Simulation summary

When orthorhombic MgCs2Te2 (#72) is calculated with r²SCAN+rVV10, the effective mass of holes in the c direction is 1.1 m_e, the m_h* along b is 1.3 m_e and the a-axis hole effective mass is 2.9 m_e.
When tetragonal SbCl3F2 (antimony trichloride difluoride) (#82) is calculated with r²SCAN+rVV10, the in-plane (ab) hole effective mass is 40 m_e.